Calculated properties

compound  symmetry  system  functional  remark  result
dissociative electron attachment to gas-phase TeHBr yielding Br⁻ and TeH  -  -  r²SCAN-D4//ωB97X-D3(BJ)  not checked against measurements  reaction threshold energy from thermochemistry at 0 K -1.25 eV
amorphous 2:1:2 indium-gallium-zinc oxide  -  O atom (neighbours Ga at 1.78 Å (which has 4 O), Ga at 1.91 Å (5 O), In at 2.15 Å (6 O)), defect-free, quenched sample 4, 1 eV broadening, energy scale calibrated to ZnO's measured peak  r²SCAN with a full core hole  such values missed their lab check; a learned potential made the glass  leading-edge position of the O K-edge XAS at σ$_{abs}$ = 0.25 Mb 532.49 eV; intensity-weighted mean energy of the O K-edge absorption (528–548 eV) 539.05 eV; O K-edge XAS peak position (1st of 3 peaks) 534.3 eV; O K-edge absorption peak energy (2nd of 3 peaks) 537.8 eV; oxygen K-edge NEXAFS peak position (3rd peak out of 3) 541.6 eV
Mo3Si  Pm-3n  antisite disorder, long-range order parameter 0.50, where 1 is ordered and 0 random  r²SCAN on PBEsol geometries  -  density of states at the Fermi level 0.59 states/(eV atom); energy per atom relative to the perfect crystal 0.248 eV atom⁻¹
PH3 adsorbed on amorphous SiO2 with 2.1 OSiMe3 and 2.1 OH per nm²  -  coverage 0.69 per nm², intact  r²SCAN+rVV10  one small patch, and a learned potential made the glass; the surface is metastable, as it has a lower form  E$_{def}$(surface) 0.01 eV; adsorbate distortion energy 0.00 eV; interaction energy between the distorted adsorbate and distorted surface -0.28 eV; non-local van der Waals contribution to the adsorption energy -0.18 eV; change in zero-point vibrational energy on adsorption 0.04 eV; highest harmonic vibrational frequency of the adsorbate 2423 cm^-1
pristine Mo(110)  -  surface Mo atom (bonded to 10 Mo, and to C of the adsorbate; level with the adsorbate-free surface's top heavy atom; one of 4 alike) beside intact adsorbed Ru(EtCp)2, coverage 0.89 per nm²  PBEsol ΔSCF on r²SCAN+rVV10 geometries  its lab check passed, but had no case like this; partly dissociated, with a bond stretched by over 18%  molybdenum 3d5/2 electron binding energy below the Fermi level after calibration against a single experimental peak 227.74 eV; Mo 3d5/2 binding energy shift relative to the substrate peak -0.16 eV
AlN  -  Hg replacing Al, net spin 2 μB at charge +1 and 1 μB at charge 0  r2SCAN  such barriers missed their lab check, and real ones can be far lower  classical barrier for hole capture at charge state 0 (configuration-coordinate diagram) 0.03 eV; Marcus activation energy for hole capture by the defect in charge state 0 0.03 eV
the reaction SiClF* → SiF* + Cl* on Si-terminated IrSi(011) (axes b < a < c)  -  -  RPBE//rev-vdW-DF2  -  barrier height from the adsorbed reactant to the transition state 0.41 eV
pristine TiN(100)  -  C atom (bonded to 3 H and O; one of 4 alike) of intact adsorbed Hf(OMe)4, coverage 0.86 per nm²  RPBE ΔSCF on r²SCAN+rVV10 geometries  not checked against measurements  core-level C 1s binding-energy shift (relative to C bonded to 3 H and O in gaseous Hf(OMe)4, after adding the adsorbate-free surface's work function) -2.09 eV